First-principles data

InGa2AlO6 (R3)
functional: PBE
me*: 0.25 m0

Ti3VSi8 (Cm)
functional: LDA
near-Fermi-level density of states (DOS, window half-width ≈ 0.4 eV): 0.388 states/eV per atom

GeO₄Sn (No. 13), -3.6% biaxial strain in the (100) plane
functional: r2SCAN
maximum distance from O to its first-shell neighbors: 2.119 Å
(100) out-of-plane strain: 3.502 %

HfO2 (Pca21), -0.5% uniaxial strain along [100]
functional: MACE-MPA-0 (machine-learned potential)
total energy per atom referenced to zero strain: 0.274 meV/atom
uniaxial stress (tension positive): -1.579 GPa

O₅TiW (No. 31)
functional: r2SCAN+D3(BJ)
computed band gap Eg: 1.50 eV

Cd₂S₃TeZn₂ (No. 156)
functional: PET-OMat-S (machine-learned potential)
atomic volume: 25.3 Å3/atom

CrNSb (No. 129)
functional: PBE
near-Fermi-level density of states (DOS, window half-width ≈ 0.2 eV): 0.562 states/eV per atom
near-EF spin polarization: 34.12 %
largest local spin magnetic moment μ_spin: 0.220 μ_B

Ga₆KNa₃ (No. 107), +1.5% biaxial strain in the (001) plane
functional: LDA
unit-cell edge length a: 5.952 Å
c: 13.23 Å
ρ_calc: 3.729 g/cm^3
average nearest-neighbor distance: 2.745 Å
shortest Ga nearest-neighbour distance: 2.421 Å
maximum distance from Ga to its first-shell neighbors: 3.273 Å

Si₂Sn (No. 119), +1.6% biaxial strain in the (110) plane
functional: PBEsol
lowest zone-center optical phonon frequency (negative if imaginary): 62.45 cm^-1

HfSiO4 (F-43m), +2% biaxial strain in the (111) plane, other dimensions held
functional: LDA
computed lowest direct bandgap: 4.635 eV

TiW (P21/m)
functional: r2SCAN
remark: without LO-TO splitting
highest optical phonon frequency at Γ: 266 cm^-1

GeSi4 (Cm), +0.5% biaxial strain in the (100) plane
functional: PBE
maximum distance from Ge to its first-shell neighbors: 2.440 Å
(100) out-of-plane strain: -0.244 %

Zr2CSi (Pmc21)
functional: PBEsol
atomic volume: 14.3 Å3/atom

B2 MoW (No. 221), -1.5% uniaxial strain along [111]
functional: PET-OMAD-S (machine-learned potential)
atomic volume: 15.4 Å3/atom

hexagonal diamond Si
functional: LDA
lowest zone-center optical phonon frequency (negative if imaginary): 95.43 cm^-1

BiSbTe₂ (No. 156), +1.2% uniaxial strain along [1-100]
functional: PBE+D3(BJ)
total energy per atom referenced to zero strain: 0.613 meV/atom
uniaxial stress (tension positive): 0.507 GPa